Simulation summary

orthorhombic Mn1 Se1 (Amm2, #38) by r²SCAN => distance between the nearest manganese and selenium atoms 2.48 Å
cubic Ag1 F12 Tl4 Zn3 (Im-3m, #229) by r²SCAN => distance between the nearest zinc and fluorine atoms 1.97 Å, distance between the nearest silver and fluorine atoms 2.21 Å, distance between the nearest thallium and fluorine atoms 2.96 Å